DFT results

At the r²SCAN level, the recoil ejection of NH from the surface of NH<sub>2</sub>/H-terminated AlN(10-10) surface, with one NH<sub>2</sub> atop every topmost Al and one H atop every topmost N (recoil group: whole NH, direction: outward normal, N-Al bonds to surface: 3, depth of group's N below highest atom: 2.61 Å, cell: 0.93 nm², temperature: 0 K) shows a mean d_N-Al to the surface prior to the kick of 1.89 Å, a d(N-H) within the group, prior to the kick of 1.03 Å, a summed Bader atomic charges of the moiety before the momentum kick of -1.62 e, an atoms-in-molecules (AIM) charge on the kicked N before the impulse of -2.08 e and a mean Bader charge on the bonded Al neighbors before the kick of 2.40 e.
At the optB86b-vdW level, bilayer MoGe<sub>2</sub>N<sub>4</sub> in the parallel AbBcBbA BcCaCcB configuration (site order: bottom to top, uppercase = anion) (remark: not checked against measurements) shows a perpendicular distance between facing atomic planes of neighbouring layers of 2.858 Å, a ΔV (top vacuum − bottom vacuum) of 112.6 mV, a rigid-layer shear mode frequency of 16.6 cm-1, a rigid-layer compressional mode frequency of 28.0 cm-1 and an average electrostatic potential at the top-layer atoms relative to the bottom-layer atoms of 110.9 mV.
According to HSE06-D3//r2SCAN+rVV10, W(CO)<sub>6</sub> adsorption on fluorinated β-Ga<sub>2</sub>O<sub>3</sub>(010) (2.9 F_t and 8.7 F_br per nm²) (molecular adsorption, coverage 0.73 nm⁻²) (remark: not checked against measurements; the surface is metastable, as it has a lower form) has a binding energy to the surface (negative if bound) of -0.95 eV.
At the transition-state theory with Eckart tunneling on PBE0-D3(BJ)//ωB97X-D3(BJ) level, the gas-phase protolysis TaBr3Cl2 + HCl → TaBr2Cl3 + HBr (remark: the same calculation in ωB97M-V missed its lab check on rates) shows a log₁₀ of the second-order rate constant (cm³ molecule⁻¹ s⁻¹) in the infinite-pressure limit at 100 °C of -14.5, a log₁₀ of the second-order rate constant (cm³ molecule⁻¹ s⁻¹) in the infinite-pressure limit at 200 °C of -14.2, a log₁₀ of the second-order rate constant (cm³ molecule⁻¹ s⁻¹) in the infinite-pressure limit at 300 °C of -13.9 and a log₁₀ of the second-order rate constant (cm³ molecule⁻¹ s⁻¹) in the infinite-pressure limit at 400 °C of -13.7.